According to BLYP, Co6BGe2 (space group P-62m, #189) has a magnetic moment of 0.59 μB/atom.